1. Ca6S5 (C2/m, #12): r²SCAN ΔHf -2.21 eV per atom
2. Sn3NbTaS7Se3 (Cm, #8): r²SCAN+D3(BJ) ΔHf -0.74 eV per atom
3. V3Ta2Hf2C7 (R-3m, #166): rMS-RPBEl (remark: doubtful: it includes the strain energy of another functional's geometry) ΔHf -0.61 eV per atom
4. AlCuIrTi (F-43m, #216): HSE06 (remark: doubtful: it includes the strain energy of another functional's geometry) ΔHf -0.76 eV per atom
5. PdTi2Si2 (P4/mbm, #127): GGA-PBEsol ΔHf -0.87 eV per atom
6. TcKO3 (P21/m, #11): HSE06 (remark: doubtful: it includes the strain energy of another functional's geometry) ΔHf -1.66 eV per atom
7. BiSn2SbSe4S (Cm, #8): r²SCAN ΔHf -0.33 eV per atom
8. TiHf3S4Se4 (Pm, #6): rVV10 ΔHf -1.42 eV per atom
9. InBaGe (P3m1, #156): HSE06 (remark: doubtful: it includes the strain energy of another functional's geometry) ΔHf -0.53 eV per atom
10. HgSb2Se2Cl2 (C2/m, #12): GGA-PBEsol ΔHf -0.44 eV per atom
11. NbK3O2S2 (Fmm2, #42): r²SCAN ΔHf -1.96 eV per atom
12. Pd2MgAs (Cmcm, #63): r²SCAN ΔHf -0.55 eV per atom
13. Ag6Cu (R-3): r²SCAN ΔHf 0.06 eV per atom
14. In3Ir (Pnma, #62): HSE06 (remark: doubtful: it includes the strain energy of another functional's geometry) ΔHf -0.30 eV per atom
15. MoW2Nb2Ta (Amm2, #38): r²SCAN ΔHf -0.08 eV per atom
16. W4Se2STe5 (Cm): r²SCAN+rVV10 ΔHf -0.30 eV per atom
17. Al3GaSe2S2Te2 (P1): SevenNet-0 (machine-learned potential) ΔHf -0.78 eV per atom
18. Al2Si2O7 (C2/m, #12): r²SCAN ΔHf -3.08 eV per atom; vs experiment: Al2Si2O7 (metakaolinite): formation enthalpy = -792.7 kcal/mol (298 K)
19. VSn2TaTe5Se3 (Pm): r²SCAN+D3(BJ) ΔHf -0.36 eV per atom
20. AgV3S6 (R-3, #148): HSE06 (remark: doubtful: it includes the strain energy of another functional's geometry) ΔHf -0.80 eV per atom
21. Ni2WTiSi2 (P21/m, #11): PET-OMat-S (machine-learned potential) ΔHf -0.61 eV per atom
22. MoGaO4 (I41md): MS-PBEl (remark: doubtful: it includes the strain energy of another functional's geometry) ΔHf -1.73 eV per atom
23. Ga3Al2As4Sb (Cm): LDA (remark: doubtful: it includes the strain energy of another functional's geometry) ΔHf -0.33 eV per atom
24. PtNi8 (I4/mmm): r²SCAN ΔHf -0.03 eV per atom
25. BiCa2Sb (R3m, #160): HSE06 (remark: doubtful: it includes the strain energy of another functional's geometry) ΔHf -0.88 eV per atom
26. Cu2TeSe3 (Cc, #9): HSE06 ΔHf -0.14 eV per atom
27. HfZrPt2GaBi (I-4): WC (remark: doubtful: it includes the strain energy of another functional's geometry) ΔHf -0.86 eV per atom
28. SnMg3SSe3 (Cm, #8): PET-MAD-S 1.6 (machine-learned potential) ΔHf -1.19 eV per atom
29. LiCuAlGaSe4 (I-4): HSE06 ΔHf -0.92 eV per atom
30. PdRuSi4 (R-3m, #166): HSE06 (remark: doubtful: it includes the strain energy of another functional's geometry) ΔHf -0.33 eV per atom
31. ZnCoRhTa (I-4m2, #119): r²SCAN ΔHf -0.36 eV per atom
32. Sn2Ge2S3Se5 (Pm, #6): rVV10 ΔHf -0.25 eV per atom